Calculated properties

* polar orthorhombic (Pca21) ZrO<sub>2</sub> with Zn on 3.12% of the cation sites and compensating vacancies on 1.56% of the O sites, coherent with the (111) plane of the polar phase at +2% biaxial strain, in its own most stable orientation, one SQS supercell (Zr<sub>31</sub>ZnO<sub>63</sub>): r2SCAN+rVV10 mean Zn charge state from Bader partitioning, positive for electron loss 1.36 e, mean Zr charge state from Bader partitioning, positive for electron loss 2.69 e, mean O charge state from Bader partitioning, positive for electron loss -1.34 e
* an extra Zr atom in hydrogenated amorphous silicon nitride (SiN:H) with 20% H, mean over cells' lowest sites: HSE06 on r2SCAN geometries (remark: not checked against measurements; the glass is a bond-switching model; the guest binds to a flaw of the glass in some cells) ε(2+/0) − E<sub>v</sub> 2.25 eV
* bare GaN(000-1)-2×2 surface with Ga adatoms, reaction B(C2H5)3(g) → B(C2H5)2* + C2H5* (dissociative adsorption; B(C2H5)2 goes to the N rest atom and C2H5 to the Ga adatom) at an adatom and the nearest rest atom (bare Ga and bare N), 1.05 nm² slab cell: transition-state theory on rev-vdW-DF2//r2SCAN+rVV10 (remark: r2SCAN+rVV10 missed its lab check on barriers) log10 of the rate coefficient in s⁻¹ for crossing the barrier out of the adsorbed state at 700 °C 10.9, log10 of the rate coefficient in s⁻¹ for crossing the barrier out of the adsorbed state at 900 °C 11.3, log10 of the rate coefficient in s⁻¹ for crossing the barrier out of the adsorbed state at 1100 °C 11.6
* otherwise clean Si(001)-2×1, with its top layer of Ge, reaction SnH2* → SnH* + H* (decomposition of an adsorbed fragment; the group's H moves to a surface Ge atom that is bonded to its site) bridging neighbouring atoms of two dimers in one row (Ge and Ge), 2.36 nm² cell: transition-state theory on RPBE//r2SCAN+rVV10 (remark: r2SCAN+rVV10 missed its lab check on barriers; the reference surface relaxed to a lower form) decimal log of the per-second rate constant for surmounting the reaction barrier at 400 °C 9.0, decimal log of the per-second rate constant for surmounting the reaction barrier at 600 °C 9.8, decimal log of the per-second rate constant for surmounting the reaction barrier at 800 °C 10.4, decimal log of the per-second rate constant for surmounting the reaction barrier at 1000 °C 10.7
* antiparallel bilayer of H-WTe2 on GaS midway between AbbA BaB and AbbA CbC stacking, anion positions in capital letters, lowest plane first, strained to remove the lattice mismatch: rev-vdW-DF2 (remark: not checked against measurements; sensitive to the choice of valence shells) sliding energy relative to the AbbA BaB registry 21.03 meV per unit cell, perpendicular distance between facing atomic planes of neighbouring layers 3.440 Å
* baddeleyite-type hafnium oxide, O vacancy adjacent to Ba substituting for Hf, charge -2, on the O site with 3 Hf at 2.04 to 2.14 Å, atom: O with 2 Hf at 1.94 to 2.04 Å and 1 Ba at 2.39 Å, 2.4 Å from the defect: r2SCAN ΔSCF (remark: such values missed their lab check) O 1s BE shift referenced to the same crystallographic site in the pristine host -1.11 eV, ΔE<sub>B</sub>(O 1s) relative to the perfect-crystal O site average -1.36 eV, initial-state O 1s binding-energy shift with respect to the corresponding site in the pristine crystal -1.08 eV, final-state contribution to the O 1s core-level shift relative to the same site in the perfect crystal -0.03 eV
* amorphous oxide with a metal composition of In:Ga:Zn = 2:1:3, Ga atom (bonded to 4 O at 1.82 to 1.89 Å) (the higher in coupling of 2 such), pristine structure from quench run 3: DFT-r2SCAN (remark: such values missed their lab check; a learned potential made the glass) quadrupole interaction constant C_Q of the ⁷¹Ga nucleus -11.7 MHz, quadrupole asymmetry parameter η 0.72
* gaseous TaMe3, name: trimethyltantalum: binary-encounter-Bethe (BEB) theory on G0W0 levels//ωB97X-D3(BJ) (remark: not checked against measurements; a ground state's spin is unsure; spin-contaminated) peak electron-impact TICS 17.2 Å², electron ionization (EI) cross-section peak energy 63 eV
* clean MgO(100), Cl atom (bonded to Ta) of intact adsorbed TaCl5, adsorbed at an areal density of 0.71/nm²: r2SCAN ΔSCF on r2SCAN+rVV10 geometries (remark: its lab check passed, but had no case like this; a bond of the surface opens) Cl 2p3/2 binding energy (referenced to the vacuum level of the adsorbate-free surface, calibrated to one measured line) 202.91 eV
* reaction Si2H6* → SiH3SiH2* + H* on Si-terminated MnP-type RhSi(011) (axes b < a < c) precovered with 4.4 PF3 per nm², simulation cell of 1.58 nm² in the surface plane: RPBE//rev-vdW-DF2 (remark: not checked against measurements; an adsorbed state may be short-lived) Δ<sub>r</sub>E for separately adsorbed species 0.51 eV
* beta-silicon nitride, Ge substituting for Si adjacent to Ge substituting for Si, N↑ − N↓ equivalent to 1 μB at q = -1 and 0 μB at q = -2, higher-lying local minimum at q = -2: r2SCAN + one-dimensional multiphonon theory with HSE06 coupling (remark: one charge is never the lowest (negative U); such values missed their lab check badly, and real capture can be far faster) σ<sub>n</sub>(T = 300 K) for direct multiphonon capture of an electron at a defect of charge -1 3.7e-19 cm²
* YAG (Y3Al5O12) (Ia-3d), interstitial Pd: DFT-r2SCAN QTAIM charge of the Pd atom with the defect in the +4 charge state 1.34 e, QTAIM charge of the Pd atom with the defect in the +3 charge state 1.09 e, QTAIM charge of the Pd atom with the defect in the +2 charge state 0.75 e, QTAIM charge of the Pd atom with the defect in the +1 charge state 0.34 e, QTAIM charge of the Pd atom with the defect in the 0 charge state -0.19 e